compound  space group  case  method  remark  result
an extra Ge atom in amorphous SiOCN with 11% H  -  charge +1, Fermi level at mid-gap, mean over cells' lowest sites  HSE06 on r2SCAN geometries  not checked against measurements; the glass is a bond-switching model  solution energy (against a free Ge atom) -1.06 eV
CoSi$_{2}$  Fm$\bar{3}$m  K$_{Si}$ defect  optB86b-vdW on r2SCAN geometries  not checked against measurements  solution energy (against bulk K and bulk Si) 5.54 eV
TiB$_{2}$  P6/mmm  Cd$_{i}$ defect  PBEsol on r2SCAN geometries  not checked against measurements; may not be converged with the cell's size; it pushes an atom of B off its site  solution energy (against bulk Cd) 12.81 eV
boron interstitial in amorphous NbN  -  relaxation started from the biggest holes in the network, averaged over sites  RPBE on r2SCAN geometries  not checked against measurements; a learned potential made the glass  solution energy (against bulk B) 0.41 eV
Ti$_{3}$SiC$_{2}$  P6$_{3}$/mmc  Rh$_{C}$ defect  PBEsol on r2SCAN geometries  not checked against measurements  solution energy (against bulk Rh and diamond) 4.91 eV
Ti$_{2}$AlC  P6$_{3}$/mmc  Sb$_{C}$ defect  r²SCAN  not checked against measurements  solution energy (against bulk Sb and diamond) 6.79 eV
Ti$_{2}$CN  I4$_{1}$/amd  Bi$_{N}$ defect, ordered alloy  PBEsol on r2SCAN geometries  not checked against measurements  solution energy (against bulk Bi and N2) 11.45 eV
antimony interstitial in amorphous Ta$_{4}$N$_{5}$  -  relaxation started from the biggest holes in the network, averaged over sites  PBEsol on r2SCAN geometries  not checked against measurements; a learned potential made the glass; an estimate, as the glass settled further at some sites  solution energy (against bulk Sb) 1.18 eV